Calculated properties

| Formula | Symmetry | System | experimental value | Theory | Remark | Result |
|---|---|---|---|---|---|---|
| Sr11As6O2 | P-4m2 | - | - | r²SCAN | - | bulk modulus 44 GPa |
| TlBa₂Ta₃O₁₀ | P4/mmm, tetragonal | - | - | r2SCAN+rVV10 | - | atomic volume 15 Å3/atom |
| ScGaO₃(010) slab | Pna2₁, orthorhombic | - | - | HSE06, as a correction to r2SCAN | a learned potential puts a cut that couldn't be used 0.30 J/m² lower | EA (HSE06) 3.37 eV; IP (HSE06) 8.74 eV |
| CsYO₂ | P6₃/mmc, hexagonal | - | - | r2SCAN+rVV10 | - | formation energy -3.0 eV/atom |
| Na3Sr2Ca2In3O10 | C2/m | (151) surface | - | r²SCAN | - | surface energy σ 0.7 J/m^2 |
| Zr₅Ga₂C₃ | R3̄m, rhombohedral | - | - | r²SCAN | - | atomic volume 16 Å3/atom |
| AgSbO₃ | Pmma, orthorhombic | - | - | the Wannier-Mott model (on r2SCAN's masses and permittivity) | by the Wannier-Mott model | calculated excitonic binding energy entering the optical bandgap 0.14 eV |
| La₁₁LuZn₁₁GeSi₁₂ | P6̄m2, hexagonal | - | - | r²SCAN | - | shear modulus 63 GPa; E 151 GPa |
| CsAg₂VSeS₃ | Ama2, orthorhombic | - | - | r2SCAN+rVV10 | - | formation energy -0.8 eV/atom |
| ZrSn₂N₄ | Imma, orthorhombic | - | - | r2SCAN+rVV10 | - | formation energy -0.6 eV/atom |
| Bi₂Nb₅O₄ | I4/mmm, tetragonal | - | - | r2SCAN+rVV10 | - | shear modulus 48 GPa; E 120 GPa |
| Sr₅Bi₃ | P6₃/mcm, hexagonal | - | density = 5.77 g/cm³ (Mn5Si3 type, X-ray diffraction) | r2SCAN+rVV10 | - | density 5.84 g/cc; decomposition energy (negative if stable) -43 meV atom⁻¹; cohesive energy (E_coh) 3.27 eV/atom; density of states at the Fermi energy 0.05 per eV per atom |
| Bi₃SnTa₃WO₁₆ | P1̄, triclinic | - | - | r²SCAN | - | decomposition energy (negative if stable) 9 meV atom⁻¹ |
| rhombohedral perovskite KNbO₃ | - | - | KNbO3 (orthorhombic, Amm2): density = 4.617 g/cm³ | HSE | - | calculated minimum direct band gap 4.87 eV; density 4.61 g/cc |
| TiRu₂O₆ | Cmmm, orthorhombic | - | - | r²SCAN | - | magnetic moment 0.0 μB/atom |
| B₇AsO₁₂ | P2₁3, cubic | - | - | r²SCAN | - | bulk modulus 13 GPa |